Calculated properties

Crystal & System & Theory & Remark & Result \\
\hline
SiO2 etching by aqueous OH⁻ plus N(CH3)4⁺ (cluster Si(OSiH3)2(OH)-OSiH3, Si-O bond broken) & 1 M pre-complexed etchant, +3 explicit H2O, associative route & PBE0-D3(BJ)/SMD//B3LYP-D4 & this method missed its lab check; the change with temperature is unreliable & lg(k/s⁻¹) per bond from Eyring theory at 80 °C and c(preassociated etchant) = 1 mol/L 2.4 \\
O vacancy with 2 added H atoms near the amorphous Al2O3/amorphous InGaZnO4 interface & at a depth of 6.6 Å in amorphous InGaZnO4 from interface 2 & HSE & one site in one model; one charge is only metastable; the glass itself may hold the carrier; the passivant doesn't stay bonded at the defect; a nearby site is lower; a lower state of another sort isn't counted; includes a wider rearrangement of the stack; an unsure charge correction; this method missed its lab check & (+4/+3) charge transition level above the VBM of amorphous InGaZnO4 3.41 eV \\